First-principles data

| formula | system | functional | remark | result |
|---|---|---|---|---|
| gaseous HfI(NMe2)2⁻ | singlet, anion of: bis(dimethylamido)iodohafnium | ωB97X-D3(BJ) | - | E_ZPE 4.419 eV |
| hafnon (HfSiO4) | point defect Vac_{O}, in the q = 0 charge state | r²SCAN | such values missed their lab check | initial-state O 1s ΔBE referenced to the defect-free host (1 atom, distance to defect center 2.4 Å, algebraic minimum over 2 nonequivalent sites at that distance) -0.14 eV; initial-state O 1s core-level binding energy shift relative to the pristine crystal for an atom 2.4 Å from the defect center (higher value of 2 inequivalent site types at that distance) 0.30 eV; initial-state contribution to the O 1s XPS binding-energy shift from the pristine crystal, averaged over 2 atoms 2.7 Å from the defect centre -0.26 eV; mean O 1s BE shift vs. defect-free bulk in the initial-state approximation (2 atoms 2.8 Å from the defect centre, lower-valued of 2 groups at this distance) 0.04 eV; mean O 1s BE shift vs. defect-free bulk in the initial-state approximation (2 atoms 2.8 Å from the defect centre, higher-valued of 2 groups at this distance) 0.13 eV; initial-state contribution to the O 1s XPS binding-energy shift from the pristine crystal, averaged over 2 atoms 3.0 Å from the defect centre 0.06 eV |
| Si(100) 2×1 with each dimer OH-capped on one atom and H-capped on the other, the OH-capped atoms all on the same side of the row | etch step (*Si)2(*SiH)Si(OH) + HCl(g) → (*Si)(*SiH)SiCl(OH) + *SiH (HCl breaking the Si-Si back bond), surface unit cell of 1.18 nm² | transition-state theory on rev-vdW-DF2//r2SCAN+rVV10 | r2SCAN+rVV10 missed its lab check on barriers; a lower path may exist | log10 of the reaction rate per free site (s⁻¹) from the gas at 1 Torr and 25 °C -24.8; log10 of the reaction rate per free site (s⁻¹) from the gas at 1 Torr and 250 °C -12.9; log10 of the reaction rate per free site (s⁻¹) from the gas at 1 Torr and 600 °C -6.5; log10 of the rate constant (s⁻¹) from the adsorbed state at 25 °C -23.0; log10 of the rate constant (s⁻¹) from the adsorbed state at 250 °C -7.5; log10 of the rate constant (s⁻¹) from the adsorbed state at 600 °C 0.8 |
| gaseous AlMe3(OH2) | name: aquatrimethylaluminium | ωB97M-V//ωB97X-D3(BJ) | not checked against measurements | vertical IE 9.13 eV; adiabatic IP 8.05 eV |